We ran rVV10 on an isolated sheet of Te$_2$Se (two layers, turned 180°, Te over Se) (remark: doubtful) and found that its EA is 5.57 eV.

We ran HSE06+D3 on an isolated sheet of In$_2$Ca$_2$S$_5$ (two layers, parallel, S over In) and found that its EA is 4.42 eV.